Crystal  Space group  System  expt.  Functional  Remark  CBM depth below vacuum [eV]
WMoSe4  Pmma  isolated sheet, N = 4 layers  -  HSE06  -  3.9
Zn3S2Se(11-20)  P3m1  t_film = 7.7 Å  -  PBEsol  -  3.7
SnGeSb2Te5  Cm  (010) surface, 12.4 Å film  -  MS2  -  4.0
MgCdTe2(11-20)  P3m1  t_film = 6.9 Å  -  LDA  -  3.8
Si(110)  Ia-3  7.1 Å slab, dangling bonds saturated with H  -  PBE  -  3.6
BiTaTe4(100)  Pmn2_1  t_film = 5.8 Å  -  PW91  -  4.3
GeSb2Te4  R3m  sheet, 1 layer  -  rev-vdW-DF2  doubtful  4.9
HgZnSSe(11-20)  P3m1  t_film = 8.1 Å  -  r²SCAN+D4  -  4.3
CaHfO2F2(11-20)  R3m  t_film = 3.7 Å  -  PBE  -  1.4
alpha-cristobalite SiO2(001)  P4_12_12  t_film = 21.1 Å  SiO2 (amorphous): electron affinity = 0.9 eV (298 K)  PBE+D3(BJ)  -  4.1
Cd2PCl(11-20)  P3m1  t_film = 4.3 Å  -  HSE06  -  3.3
rutile SnO2  P42/mnm  (100) surface, 7.2 Å film  SnO2 (rutile, P42/mnm): electron affinity = 4.5 eV (approximate, from conduction band minimum versus vacuum)  PBEsol  -  6.4
rock-salt AgBr  Fm-3m  (001) surface, 5.8 Å film  AgBr (Fm-3m): electron affinity = 3.5 eV (approximate value)  r2SCAN  -  4.2
tetradymite-type Sb2SeTe2  R-3m  isolated sheet, N = 3 layers  -  HSEsol  -  4.5
Sc2O3  P-3m1  (0001) surface, 11.1 Å film  -  LDA  -  3.6
wurtzite AlP  P63mc  (11-20) surface, 7.8 Å film  -  PBE0@PBE  -  3.4
YSc2N3(010)  Immm  t_film = 6.9 Å  -  r2SCAN  -  2.9
α-WO3(100)  P4/ncc  t_film = 5.2 Å  WO3 (P21/c): electron affinity = 6.4 eV  vdW-DF-cx  -  5.3
ZnTe  -  (10-10) surface slab, ca. 11 Å thick, outermost tellurium exchanged for oxygen  -  PBEsol  -  4.4
3R-MoS2  R3m  isolated sheet, N = 3 layers  MoS2 (P63/mmc): electron affinity = 4 eV  HSE06@PBE  doubtful  4.0
SiSn(100)  Pmm2  6.3 Å slab, dangling bonds saturated with H  -  PBEsol  -  3.3
InGaAlAs3  P3m1  (11-20) surface, 4.1 Å film  -  PBEsol  -  3.7
HfGeO4  Cmmm  (100) surface, 12.9 Å film  -  LDA  -  6.9
BiBr3  C2/m  isolated sheet, 1-layer  -  LDA  -  4.2